Relaxed structures from a DFT study of N on O's site next to Zr on Sc's site in Sc2O3 (Ia-3)

They can include metastable forms and reference structures, such as a clean host or a free molecule. Learned potentials proposed many of the starting structures, and made any amorphous part.

A periodic cell (NO95Sc63Zr, charge +1, net moment 1 μB), relaxed in HSE06:
160
Lattice="0 9.8249 9.8249 -9.8249 -9.8249 0 0 -9.8249 9.8249" pbc="T T T"
O -1.516 -1.166 1.07
O -3.845 -3.397 1.168
O -6.077 -5.978 1.516
Sc -7.368 -7.366 2.457
Sc -4.56 -4.905 2.455
Sc -2.455 -2.453 2.457
Sc -0.352 0.001 2.455
O -8.657 -8.753 3.391
O -6.076 -3.846 3.4
O -3.747 -1.067 3.398
O -5.977 -8.31 3.745
O -1.068 -1.515 3.748
O -3.856 -6.421 3.759
O -8.309 -6.072 3.841
O -3.396 -3.745 3.847
O -1.517 1.168 3.84
Sc -4.906 -2.455 4.565
Sc 0 2.456 4.554
Sc -7.37 -9.472 4.908
Sc -2.463 -5.256 4.923
Sc -7.368 -4.56 4.915
Sc -2.453 -0.348 4.909
Sc -9.824 -12.279 5.263
Sc -4.918 -7.369 5.271
O -8.308 -10.991 5.985
O -3.397 -8.661 5.986
O -6.423 -6.075 5.975
O -1.517 -3.743 5.986
O -3.398 1.168 5.978
O -8.759 -8.307 6.072
O -1.066 -6.421 6.087
O -5.982 -3.394 6.08
O -3.842 -1.516 6.082
O -1.073 3.393 6.072
O -8.66 -13.667 6.431
O -6.077 -8.756 6.425
O -3.744 -5.981 6.435
O -8.661 -3.839 6.427
O -1.166 -1.066 6.434
Sc -7.368 -12.285 7.369
Sc -9.465 -9.828 7.362
Sc -4.565 -9.823 7.378
Sc -7.357 -7.367 7.353
Sc -2.458 -7.367 7.379
Sc -5.262 -4.911 7.368
Sc -0.349 -4.91 7.374
Sc -7.367 -2.454 7.372
Sc -2.454 -2.461 7.358
Sc -4.567 0 7.355
Sc -2.462 2.466 7.358
Sc -0.36 4.917 7.363
O -8.658 -15.806 8.309
O -6.08 -10.891 8.311
O -1.166 -8.755 8.307
O -8.643 -5.963 8.287
O -3.746 -3.837 8.31
O -6.076 -1.07 8.307
O -1.17 1.066 8.332
O -8.751 -11.338 8.673
O -8.285 -8.661 8.725
O -3.844 -8.308 8.66
O -5.978 -6.425 8.657
O -1.069 -3.391 8.662
O -8.756 -1.515 8.658
O -3.853 1.513 8.651
O -1.519 3.755 8.734
O -1.071 6.431 8.66
O -6.43 -13.571 8.756
O -3.399 -10.992 8.759
O -1.516 -6.075 8.76
O -6.43 -3.745 8.757
O -3.395 -1.163 8.762
Sc -9.793 -7.353 9.405
Sc -4.91 -12.285 9.475
Sc 0 -7.369 9.476
Sc -4.927 -2.46 9.471
Sc -7.368 -15.092 9.824
Sc -7.353 -10.17 9.809
Sc -2.456 -9.474 9.828
Sc -7.37 -5.26 9.816
Sc -2.462 -4.562 9.821
Sc -7.37 -0.351 9.827
Sc -2.506 0.337 9.771
Sc -2.453 5.26 9.827
Sc -9.815 -12.306 10.162
Sc -4.911 -7.368 10.173
Sc -4.918 2.462 10.177
Sc -0.001 7.37 10.178
O -8.311 -13.568 10.89
O -6.435 -8.657 10.894
O -3.403 -6.074 10.892
O -8.311 -3.753 10.894
O -1.496 -1.12 10.907
O -6.418 1.167 10.894
O -3.398 3.745 10.906
O -8.756 -16.249 10.992
O -5.984 -11.34 10.99
O -1.071 -8.307 10.99
O -8.768 -6.439 10.985
O -3.848 -3.392 10.991
O -5.981 -1.517 10.99
N -0.944 1.538 11.051
O -3.75 -8.754 11.34
O -6.086 -5.981 11.341
O -1.172 -3.823 11.34
O -8.658 -1.071 11.341
O -3.721 1.063 11.334
O -1.168 5.979 11.343
O -8.651 -10.904 11.371
Sc -9.475 -14.737 12.284
Sc -7.338 -12.306 12.287
Sc -5.264 -9.824 12.282
Sc -7.353 -7.352 12.271
Sc -2.457 -7.37 12.278
Sc -9.481 -4.915 12.276
Sc -4.567 -4.919 12.283
Sc -7.374 -2.46 12.28
Sc -2.496 -2.481 12.281
Sc -5.267 -0.003 12.282
Zr -0.321 -0.033 12.339
Sc -2.499 2.473 12.31
O -8.652 -8.769 13.225
O -1.169 -5.976 13.215
O -6.08 -3.846 13.223
O -3.744 -1.068 13.226
O -1.174 3.833 13.231
O -8.756 -13.21 13.572
O -5.987 -8.307 13.572
O -3.847 -6.426 13.57
O -8.76 -3.403 13.571
O -1.08 -1.528 13.574
O -6.428 -10.992 13.671
O -8.311 -6.085 13.667
O -3.398 -3.744 13.664
O -6.429 -1.167 13.665
O -1.49 1.146 13.715
Sc -9.82 -7.337 14.418
Sc -4.926 -2.458 14.387
Sc -2.455 -5.268 14.735
Sc -7.372 -4.56 14.739
Sc -7.34 -9.476 14.764
Sc -2.486 -0.364 14.781
Sc -9.815 -12.301 15.115
Sc -4.912 -7.361 15.087
O -8.31 -10.989 15.806
O -6.431 -6.078 15.808
O -1.519 -3.749 15.806
O -8.746 -8.308 15.902
O -5.985 -3.395 15.904
O -3.853 -1.52 15.912
O -6.075 -8.756 16.256
O -3.748 -5.98 16.252
O -1.168 -1.077 16.254
Sc -9.474 -9.823 17.198
Sc -7.369 -7.364 17.2
Sc -5.267 -4.911 17.195
Sc -2.46 -2.462 17.206
O -3.748 -3.847 18.137
O -5.979 -6.429 18.486
O -8.308 -8.658 18.582

A periodic cell (NO95Sc63Zr), relaxed in HSE06:
160
Lattice="0 9.8249 9.8249 -9.8249 -9.8249 0 0 -9.8249 9.8249" pbc="T T T"
O -1.518 -1.165 1.069
O -3.845 -3.391 1.167
O -6.082 -5.98 1.519
Sc -7.37 -7.369 2.458
Sc -4.558 -4.916 2.459
Sc -2.457 -2.455 2.455
Sc -0.353 0 2.457
O -8.661 -8.755 3.395
O -6.08 -3.842 3.396
O -3.748 -1.066 3.396
O -5.986 -8.308 3.748
O -1.069 -1.517 3.746
O -3.853 -6.416 3.756
O -8.31 -6.074 3.845
O -3.396 -3.741 3.845
O -1.518 1.166 3.843
Sc -4.908 -2.454 4.561
Sc -0.001 2.456 4.559
Sc -7.369 -9.471 4.914
Sc -2.463 -5.263 4.912
Sc -7.37 -4.557 4.915
Sc -2.456 -0.352 4.914
Sc -4.914 -7.364 5.264
Sc -0.003 -2.458 5.265
O -8.308 -10.992 5.982
O -3.4 -8.662 5.984
O -6.429 -6.073 5.979
O -1.517 -3.748 5.984
O -3.397 1.167 5.98
O -8.755 -8.306 6.074
O -1.068 -6.43 6.085
O -5.982 -3.392 6.076
O -3.842 -1.516 6.077
O -1.068 3.4 6.074
O -8.661 -13.67 6.43
O -6.08 -8.754 6.43
O -3.747 -5.984 6.437
O -8.661 -3.835 6.425
O -1.165 -1.074 6.427
Sc -7.372 -12.283 7.368
Sc -9.472 -9.82 7.365
Sc -4.565 -9.822 7.371
Sc -7.373 -7.363 7.368
Sc -2.46 -7.37 7.371
Sc -5.265 -4.911 7.369
Sc -0.355 -4.913 7.369
Sc -7.366 -2.453 7.37
Sc -2.458 -2.453 7.369
Sc -4.55 0.002 7.377
Sc -2.452 2.46 7.37
Sc -0.352 4.909 7.373
O -8.66 -15.806 8.309
O -6.08 -10.894 8.308
O -1.167 -8.758 8.307
O -8.649 -5.967 8.298
O -3.746 -3.846 8.309
O -6.078 -1.064 8.307
O -1.165 1.077 8.273
O -8.756 -11.345 8.665
O -8.296 -8.663 8.743
O -3.844 -8.31 8.66
O -5.978 -6.426 8.659
O -1.068 -3.403 8.66
O -8.757 -1.514 8.656
O -3.842 1.523 8.66
O -1.52 3.758 8.746
O -1.07 6.434 8.659
O -6.431 -13.572 8.757
O -3.399 -10.991 8.757
O -1.518 -6.081 8.756
O -6.426 -3.74 8.751
O -3.395 -1.172 8.753
Sc -4.912 -12.283 9.473
Sc -0.001 -7.37 9.472
Sc -4.91 -2.451 9.469
Sc -0.01 2.444 9.483
Sc -7.367 -15.094 9.825
Sc -7.362 -10.172 9.809
Sc -2.457 -9.474 9.825
Sc -7.37 -5.259 9.818
Sc -2.461 -4.567 9.822
Sc -7.369 -0.352 9.825
Sc -2.441 0.376 9.831
Sc -2.456 5.264 9.825
Sc -9.824 -12.31 10.164
Sc -4.911 -7.368 10.175
Sc -4.913 2.455 10.182
Sc 0 7.371 10.177
O -8.307 -13.571 10.894
O -6.431 -8.657 10.894
O -3.395 -6.081 10.894
O -8.307 -3.736 10.89
O -1.516 -1.205 10.894
O -6.441 1.167 10.894
O -3.406 3.756 10.894
O -8.758 -16.253 10.991
O -5.986 -11.34 10.99
O -1.07 -8.308 10.99
O -8.726 -6.403 10.987
O -3.848 -3.402 10.992
O -5.982 -1.516 10.989
N -1.04 1.487 11.019
O -8.657 -10.892 11.346
O -3.748 -8.757 11.34
O -6.069 -5.982 11.342
O -1.169 -3.858 11.341
O -8.661 -1.066 11.341
O -3.77 1.074 11.347
O -1.166 5.982 11.34
Sc -9.473 -14.742 12.284
Sc -7.353 -12.294 12.285
Sc -5.266 -9.823 12.281
Sc -2.456 -7.371 12.281
Sc -7.355 -7.349 12.271
Sc -9.472 -4.913 12.276
Sc -4.561 -4.918 12.284
Sc -7.371 -2.455 12.279
Sc -2.475 -2.482 12.283
Sc -5.27 0.003 12.28
Zr -0.36 0.045 12.25
Sc -2.441 2.459 12.256
O -8.646 -8.761 13.222
O -1.167 -5.983 13.22
O -6.079 -3.845 13.221
O -3.749 -1.074 13.221
O -1.163 3.856 13.24
O -8.76 -13.212 13.569
O -5.98 -8.307 13.573
O -3.843 -6.432 13.571
O -8.755 -3.398 13.571
O -1.089 -1.514 13.568
O -6.43 -10.99 13.668
O -8.304 -6.081 13.671
O -3.4 -3.751 13.671
O -6.432 -1.167 13.67
O -1.501 1.158 13.713
Sc -9.821 -7.34 14.404
Sc -4.921 -2.457 14.384
Sc -2.455 -5.268 14.741
Sc -7.369 -4.557 14.738
Sc -7.349 -9.472 14.754
Sc -2.477 -0.364 14.759
Sc -4.909 -7.367 15.093
Sc 0.001 -2.461 15.098
O -8.31 -10.986 15.804
O -6.43 -6.077 15.808
O -1.518 -3.745 15.805
O -8.748 -8.305 15.901
O -5.985 -3.395 15.904
O -3.851 -1.519 15.907
O -6.074 -8.755 16.259
O -3.749 -5.977 16.251
O -1.168 -1.072 16.254
Sc -9.472 -9.823 17.193
Sc -7.366 -7.366 17.198
Sc -5.267 -4.913 17.194
Sc -2.458 -2.461 17.199
O -3.749 -3.843 18.134
O -5.983 -6.428 18.485
O -8.311 -8.659 18.578

A periodic cell (NO95Sc63Zr, charge -2), relaxed in HSE06:
160
Lattice="0 9.8249 9.8249 -9.8249 -9.8249 0 0 -9.8249 9.8249" pbc="T T T"
O -1.52 -1.163 1.063
O -3.843 -3.392 1.168
O -6.071 -5.996 1.52
Sc -7.37 -7.37 2.459
Sc -4.556 -4.925 2.464
Sc -2.458 -2.455 2.454
Sc -0.358 0.003 2.457
O -8.668 -8.757 3.389
O -6.074 -3.842 3.402
O -3.75 -1.071 3.387
O -1.067 -1.52 3.717
O -5.996 -8.309 3.757
O -3.852 -6.411 3.757
O -8.307 -6.068 3.833
O -3.39 -3.737 3.845
O -1.519 1.171 3.837
Sc -9.813 -7.366 4.565
Sc -4.906 -2.449 4.57
Sc -7.401 -9.47 4.947
Sc -2.45 -5.255 4.914
Sc -7.364 -4.559 4.906
Sc -2.464 -0.345 4.908
Sc -4.912 -7.362 5.259
Sc -0.003 -2.457 5.253
O -8.313 -11.006 5.999
O -3.399 -8.658 5.986
O -6.418 -6.071 5.978
O -1.496 -3.74 5.987
O -3.415 1.19 5.964
O -8.737 -8.267 6.055
O -1.073 -6.438 6.079
O -5.978 -3.388 6.082
O -3.845 -1.486 6.085
O -1.072 3.434 6.056
O -1.166 -1.054 6.338
O -8.645 -13.685 6.415
O -6.074 -8.759 6.435
O -3.74 -5.981 6.439
O -8.655 -3.835 6.424
Sc -2.474 2.52 7.34
Sc -7.339 -12.285 7.352
Sc -4.554 -9.822 7.371
Sc -7.391 -7.39 7.355
Sc -2.456 -7.369 7.367
Sc -5.248 -4.905 7.374
Sc -0.35 -4.915 7.36
Sc -7.37 -2.453 7.367
Sc -4.58 -0.001 7.358
Sc -0.349 4.925 7.366
Sc -9.556 -9.953 7.529
Sc -2.353 -2.353 7.475
O -1.138 1.239 8.156
O -8.653 -15.812 8.308
O -6.037 -10.899 8.305
O -1.165 -8.762 8.309
O -8.638 -5.955 8.291
O -3.741 -3.84 8.335
O -6.111 -1.06 8.301
O -8.605 -11.447 8.677
O -3.84 -8.31 8.664
O -5.97 -6.425 8.662
O -6.436 -3.743 8.747
O -1.054 -3.482 8.661
O -8.764 -1.516 8.659
O -3.794 1.506 8.65
O -1.525 3.804 8.732
O -1.065 6.451 8.658
O -6.398 -13.59 8.752
O -3.382 -10.991 8.762
O -8.294 -8.681 8.756
O -1.521 -6.106 8.761
O -3.505 -1.168 8.776
Sc -4.908 -12.284 9.471
Sc -9.811 -7.351 9.468
Sc 0.001 -7.367 9.47
Sc -4.924 -2.471 9.482
Zr -2.222 0.298 9.704
Sc -7.368 -15.083 9.837
Sc -7.369 -10.195 9.827
Sc -2.456 -9.47 9.825
Sc -7.361 -5.262 9.815
Sc -2.456 -4.572 9.83
Sc -7.372 -0.354 9.828
Sc -2.455 5.27 9.825
Sc -0.134 -2.284 10.081
Sc -4.915 -7.372 10.178
Sc -4.888 2.431 10.188
Sc -0.001 7.373 10.179
O -8.266 -13.598 10.914
O -6.424 -8.661 10.899
O -3.399 -6.09 10.894
O -8.305 -3.733 10.885
O -6.445 1.161 10.894
N -1.042 1.492 10.945
O -3.404 3.754 10.884
O -8.758 -16.263 10.985
O -5.98 -11.344 10.992
O -1.07 -8.309 10.987
O -8.721 -6.392 10.982
O -3.865 -3.415 11.012
O -5.996 -1.519 10.995
O -1.642 -1.18 11.053
O -8.678 -10.891 11.339
O -3.746 -8.763 11.343
O -6.073 -5.988 11.344
O -1.181 -3.835 11.34
O -8.667 -1.065 11.341
O -1.164 5.984 11.338
O -3.786 1.069 11.371
Sc -9.471 -14.706 12.248
Sc -2.427 2.411 12.226
Sc -7.398 -12.293 12.255
Sc -5.272 -9.831 12.282
Sc -7.381 -7.375 12.27
Sc -2.451 -7.366 12.281
Sc -9.472 -4.917 12.275
Sc -4.57 -4.919 12.282
Sc -7.374 -2.45 12.285
Sc -2.46 -2.492 12.335
Sc -5.267 0.004 12.288
Sc -0.362 0.026 12.286
O -8.648 -8.75 13.241
O -1.171 -5.973 13.204
O -6.09 -3.845 13.212
O -1.159 3.856 13.231
O -3.77 -1.078 13.255
O -8.759 -13.214 13.575
O -5.982 -8.305 13.568
O -3.843 -6.438 13.563
O -8.76 -3.401 13.562
O -1.091 -1.539 13.625
O -6.428 -10.987 13.672
O -8.304 -6.08 13.662
O -3.432 -3.764 13.699
O -6.452 -1.172 13.68
O -1.517 1.166 13.702
Sc -4.927 -2.452 14.389
Sc -0.009 2.459 14.381
Sc -7.371 -9.47 14.734
Sc -2.451 -5.259 14.722
Sc -7.373 -4.566 14.733
Sc -2.46 -0.357 14.742
Sc -4.92 -7.364 15.078
Sc -0.002 -2.449 15.097
O -8.31 -10.983 15.808
O -6.44 -6.084 15.806
O -1.519 -3.736 15.805
O -8.761 -8.303 15.91
O -5.962 -3.422 15.892
O -3.848 -1.52 15.916
O -3.762 -5.95 16.221
O -6.087 -8.752 16.25
O -1.167 -1.063 16.275
Sc -9.471 -9.822 17.195
Sc -7.369 -7.366 17.2
Sc -5.267 -4.917 17.197
Sc -2.455 -2.453 17.197
O -3.74 -3.843 18.131
O -5.965 -6.452 18.479
O -8.311 -8.662 18.582

A periodic cell (NO95Sc63Zr, charge +1, net moment 1 μB), relaxed in DD-r2SCAN (23.5% exact exchange):
160
Lattice="0 9.7988 9.7988 -9.7988 -9.7988 0 0 -9.7988 9.7988" pbc="T T T"
O -1.513 -1.164 1.066
O -3.836 -3.388 1.165
O -6.062 -5.962 1.512
Sc -4.55 -4.893 2.449
Sc -2.449 -2.447 2.45
Sc -0.349 0 2.448
Sc -7.348 -7.347 2.45
O -8.633 -8.731 3.382
O -6.06 -3.837 3.391
O -3.737 -1.065 3.389
O -5.96 -8.288 3.734
O -3.847 -6.404 3.75
O -1.065 -1.512 3.737
O -8.287 -6.056 3.832
O -3.386 -3.735 3.837
O -1.513 1.165 3.831
Sc 0 2.449 4.544
Sc -4.893 -2.449 4.555
Sc -7.351 -9.45 4.894
Sc -2.456 -5.24 4.91
Sc -7.349 -4.55 4.902
Sc -2.447 -0.346 4.896
Sc 0.001 -2.449 5.246
Sc -4.905 -7.35 5.255
O -8.286 -10.963 5.968
O -3.388 -8.638 5.969
O -6.407 -6.059 5.958
O -1.514 -3.734 5.969
O -3.389 1.165 5.962
O -8.736 -8.285 6.056
O -1.063 -6.405 6.071
O -5.966 -3.385 6.064
O -3.833 -1.512 6.066
O -1.069 3.383 6.056
O -8.637 -13.632 6.414
O -6.062 -8.735 6.408
O -3.734 -5.965 6.418
O -8.637 -3.83 6.41
O -1.164 -1.063 6.416
Sc -7.349 -12.253 7.349
Sc -9.443 -9.802 7.341
Sc -7.337 -7.347 7.332
Sc -5.247 -4.898 7.348
Sc -2.448 -2.454 7.339
Sc -4.557 -0.001 7.336
Sc -2.455 2.458 7.338
Sc -0.358 4.903 7.343
Sc -4.556 -9.798 7.359
Sc -2.452 -7.348 7.359
Sc -0.346 -4.898 7.354
Sc -7.348 -2.448 7.352
O -8.635 -15.764 8.287
O -6.064 -10.863 8.288
O -1.164 -8.733 8.284
O -8.62 -5.947 8.263
O -3.736 -3.828 8.287
O -6.06 -1.067 8.284
O -1.167 1.062 8.307
O -8.73 -11.308 8.649
O -3.835 -8.287 8.637
O -5.961 -6.41 8.633
O -1.066 -3.383 8.638
O -8.733 -1.512 8.635
O -3.842 1.509 8.629
O -1.067 6.413 8.637
O -6.414 -13.536 8.734
O -3.39 -10.964 8.736
O -8.263 -8.638 8.702
O -1.513 -6.06 8.737
O -6.413 -3.735 8.734
O -3.385 -1.161 8.739
O -1.515 3.744 8.711
Sc -9.766 -7.332 9.378
Sc -4.913 -2.454 9.447
Sc -4.897 -12.253 9.451
Sc 0 -7.35 9.453
Sc -2.496 0.335 9.747
Sc -7.348 -15.051 9.798
Sc -7.334 -10.142 9.782
Sc -2.449 -9.452 9.801
Sc -7.35 -5.245 9.79
Sc -2.456 -4.554 9.795
Sc -7.35 -0.349 9.8
Sc -2.447 5.243 9.801
Sc -9.79 -12.274 10.132
Sc -4.898 -7.35 10.144
Sc -4.904 2.455 10.148
Sc -0.001 7.349 10.149
O -8.288 -13.533 10.86
O -6.419 -8.635 10.865
O -3.393 -6.06 10.863
O -8.289 -3.743 10.864
O -1.493 -1.121 10.878
O -6.401 1.163 10.864
O -3.388 3.733 10.877
O -8.734 -16.208 10.963
O -5.968 -11.311 10.961
O -1.068 -8.286 10.961
O -8.745 -6.423 10.954
O -3.84 -3.384 10.962
O -5.965 -1.515 10.961
N -0.942 1.534 11.021
O -8.627 -10.877 11.339
O -3.74 -8.732 11.31
O -6.07 -5.965 11.31
O -1.169 -3.816 11.31
O -8.635 -1.068 11.311
O -3.711 1.058 11.305
O -1.166 5.962 11.313
Sc -5.248 -9.799 12.249
Sc -2.45 -7.351 12.245
Sc -7.334 -7.333 12.238
Sc -9.458 -4.903 12.243
Sc -7.355 -2.454 12.247
Sc -2.489 -2.475 12.247
Sc -5.251 -0.004 12.249
Sc -9.452 -14.699 12.251
Sc -7.318 -12.275 12.253
Sc -4.557 -4.907 12.25
Zr -0.318 -0.037 12.308
Sc -2.495 2.465 12.281
O -8.628 -8.745 13.19
O -1.166 -5.96 13.179
O -6.065 -3.837 13.187
O -3.733 -1.065 13.19
O -1.172 3.822 13.195
O -8.734 -13.174 13.535
O -5.971 -8.285 13.536
O -3.838 -6.41 13.533
O -8.738 -3.394 13.534
O -1.078 -1.527 13.539
O -6.413 -10.964 13.635
O -8.289 -6.07 13.631
O -3.389 -3.735 13.628
O -6.413 -1.165 13.629
O -1.487 1.143 13.681
Sc -9.793 -7.318 14.382
Sc -4.913 -2.452 14.351
Sc -7.32 -9.453 14.724
Sc -2.45 -5.253 14.695
Sc -7.352 -4.55 14.699
Sc -2.481 -0.362 14.742
Sc -4.899 -7.343 15.045
Sc -9.79 -12.269 15.073
O -8.288 -10.961 15.762
O -6.415 -6.063 15.765
O -1.517 -3.739 15.763
O -8.724 -8.286 15.86
O -5.969 -3.387 15.862
O -3.844 -1.517 15.87
O -6.059 -8.733 16.214
O -3.738 -5.964 16.209
O -1.165 -1.074 16.211
Sc -5.251 -4.899 17.148
Sc -9.451 -9.798 17.152
Sc -7.349 -7.345 17.155
Sc -2.454 -2.456 17.16
O -3.738 -3.839 18.089
O -5.962 -6.413 18.436
O -8.286 -8.636 18.534

A periodic cell (NO95Sc63Zr), relaxed in DD-r2SCAN (23.5% exact exchange):
160
Lattice="0 9.7988 9.7988 -9.7988 -9.7988 0 0 -9.7988 9.7988" pbc="T T T"
O -1.514 -1.163 1.066
O -3.835 -3.382 1.164
O -6.067 -5.964 1.516
Sc -2.45 -2.45 2.449
Sc -7.351 -7.35 2.451
Sc -4.548 -4.904 2.452
Sc -0.351 0 2.45
O -8.638 -8.733 3.386
O -6.064 -3.833 3.387
O -3.738 -1.063 3.386
O -5.969 -8.286 3.738
O -3.844 -6.4 3.746
O -1.065 -1.514 3.736
O -8.288 -6.059 3.836
O -3.387 -3.731 3.836
O -1.514 1.162 3.834
Sc -0.001 2.449 4.549
Sc -4.895 -2.448 4.551
Sc -7.35 -9.448 4.901
Sc -2.456 -5.248 4.899
Sc -7.35 -4.548 4.902
Sc -2.449 -0.35 4.901
Sc -4.902 -7.345 5.248
Sc -0.003 -2.452 5.249
O -8.286 -10.964 5.965
O -3.392 -8.639 5.968
O -6.412 -6.058 5.962
O -1.514 -3.739 5.968
O -3.387 1.164 5.964
O -8.733 -8.284 6.058
O -1.065 -6.413 6.071
O -5.965 -3.383 6.061
O -3.833 -1.512 6.062
O -1.065 3.391 6.058
O -8.637 -13.635 6.414
O -6.064 -8.732 6.413
O -3.737 -5.968 6.42
O -8.638 -3.826 6.408
O -1.162 -1.071 6.41
Sc -7.353 -12.25 7.348
Sc -9.449 -9.794 7.345
Sc -7.353 -7.343 7.349
Sc -5.249 -4.898 7.349
Sc -0.352 -4.901 7.349
Sc -2.452 -2.447 7.35
Sc -4.556 -9.797 7.352
Sc -2.454 -7.351 7.352
Sc -7.346 -2.447 7.35
Sc -4.54 0.002 7.357
Sc -2.446 2.453 7.351
Sc -0.349 4.896 7.353
O -1.163 1.073 8.25
O -8.637 -15.764 8.287
O -6.065 -10.865 8.285
O -1.164 -8.736 8.285
O -8.625 -5.95 8.275
O -3.736 -3.837 8.286
O -6.062 -1.061 8.285
O -8.734 -11.315 8.641
O -3.835 -8.288 8.637
O -5.961 -6.41 8.636
O -1.065 -3.394 8.636
O -8.735 -1.511 8.633
O -3.833 1.519 8.637
O -1.067 6.417 8.635
O -6.415 -13.536 8.735
O -3.389 -10.962 8.735
O -8.273 -8.64 8.72
O -1.515 -6.066 8.734
O -6.41 -3.729 8.729
O -3.386 -1.169 8.731
O -1.516 3.747 8.724
Sc -0.001 -7.351 9.45
Sc -4.897 -2.445 9.446
Sc -4.899 -12.251 9.45
Sc -0.008 2.438 9.459
Sc -7.347 -15.052 9.8
Sc -7.343 -10.143 9.783
Sc -2.45 -9.451 9.8
Sc -7.35 -5.244 9.792
Sc -2.455 -4.558 9.796
Sc -7.35 -0.349 9.799
Sc -2.435 0.372 9.804
Sc -2.449 5.247 9.799
Sc -9.797 -12.279 10.135
Sc -4.898 -7.349 10.146
Sc 0 7.351 10.148
Sc -4.9 2.448 10.154
O -8.285 -13.536 10.865
O -6.415 -8.635 10.865
O -3.386 -6.066 10.864
O -8.285 -3.726 10.861
O -1.513 -1.204 10.864
O -6.424 1.164 10.865
O -3.397 3.745 10.865
O -8.736 -16.211 10.962
O -5.969 -11.31 10.961
O -1.067 -8.287 10.961
O -8.703 -6.386 10.958
O -3.839 -3.393 10.963
O -5.966 -1.513 10.961
N -1.035 1.483 10.99
O -8.633 -10.864 11.316
O -3.738 -8.735 11.311
O -6.053 -5.965 11.312
O -1.166 -3.849 11.311
O -8.637 -1.063 11.312
O -3.759 1.07 11.317
O -1.163 5.964 11.311
Sc -5.25 -9.797 12.249
Sc -2.45 -7.352 12.249
Sc -7.335 -7.329 12.239
Sc -9.449 -4.901 12.243
Sc -7.352 -2.449 12.247
Sc -5.254 0.003 12.247
Zr -0.357 0.044 12.219
Sc -2.436 2.453 12.226
Sc -9.45 -14.703 12.251
Sc -7.333 -12.262 12.251
Sc -4.551 -4.906 12.251
Sc -2.468 -2.476 12.25
O -8.621 -8.738 13.189
O -1.164 -5.966 13.184
O -6.063 -3.836 13.185
O -3.739 -1.071 13.185
O -1.16 3.846 13.205
O -8.737 -13.176 13.532
O -5.963 -8.285 13.537
O -3.833 -6.416 13.535
O -8.733 -3.389 13.535
O -1.086 -1.512 13.533
O -6.414 -10.962 13.632
O -8.281 -6.065 13.635
O -3.391 -3.741 13.636
O -6.416 -1.165 13.635
O -1.497 1.156 13.68
Sc -4.908 -2.451 14.348
Sc -9.794 -7.321 14.369
Sc -7.329 -9.449 14.715
Sc -2.449 -5.253 14.702
Sc -7.35 -4.548 14.699
Sc -2.471 -0.361 14.721
Sc -4.896 -7.348 15.051
Sc 0 -2.455 15.056
O -8.288 -10.958 15.761
O -6.414 -6.062 15.765
O -1.515 -3.735 15.762
O -8.726 -8.283 15.86
O -5.968 -3.386 15.862
O -3.842 -1.516 15.866
O -6.058 -8.733 16.217
O -3.739 -5.961 16.208
O -1.166 -1.069 16.211
Sc -9.45 -9.797 17.148
Sc -5.251 -4.9 17.149
Sc -7.347 -7.347 17.153
Sc -2.451 -2.454 17.154
O -3.739 -3.834 18.085
O -5.966 -6.412 18.436
O -8.288 -8.636 18.53
